Simulation summary

DFT (PBE) run on LiPtAuGa (F-43m) finished: lowest optical-branch frequency at the BZ center (negative for an imaginary mode) = 112.6 cm⁻¹
r2SCAN meta-GGA run on YTaO4 (yttrium tantalate) (P-4m2) finished: hole eff. mass (directional harmonic avg.) = 1.422 m_0
r2SCAN meta-GGA run on Li6GeWS8 (P-42m) finished: V/N = 26.8 Å^3/atom
HSE06@PBE run on Bi4PO4I (C2/m) finished: calculated band gap = 0.84 eV